{"formula": "I-42d AgAlSe2(110) on I-42d CdGeAs2(110)", "xc": "r2SCAN+rVV10", "interfacial separation energy per unit area [J/m²]": 1.16, "distance between the closest film and substrate atoms [Å]": 2.42, "interfacial dipole [eV]": 0.22}
{"formula": "P-4m2 Si3Ge(110) [diamond structure (100)] on P4/nmm LaCuOSe(102)", "xc": "r2SCAN+rVV10", "work of separation (WoS) [J/m²]": 0.91, "shortest nearest-neighbor distance across the interface [Å]": 1.68, "interfacial dipole [eV]": 1.51}
{"formula": "hexagonal Hf3Al3C5 (0001) with an orthorhombic NiGe (001) overlayer", "xc": "r2SCAN+rVV10", "work of separation (WoS) [J/m²]": 2.42, "shortest nearest-neighbor distance across the interface [Å]": 2.36, "contact potential difference V_CPD [eV]": 1.26}
{"formula": "Cd (0001) on NiSi (111) (MnP structure)", "xc": "r2SCAN+rVV10", "interfacial cleavage energy [J/m²]": 1.61, "work of adhesion W_ad (at most 2γ_metal) [J/m²]": 0.92, "Young contact angle θ_Y [deg]": 0, "interlayer distance at the interface [Å]": 1.75}